Q: What does GGA-PBEsol give for a (11-20)-oriented surface of LuCuSi (space group P63/mmc) (t_film = 4.1 Å) (remark: doubtful: the gap is so narrow that the bands may be crossed or inverted)?
A: The calculated minimum direct band gap is 0.433 eV.

Q: What does r²SCAN give for the (010) surface of BeZnTe2 (space group Pna21) (4.1 Å film)?
A: The calculated minimum direct band gap is 3.100 eV.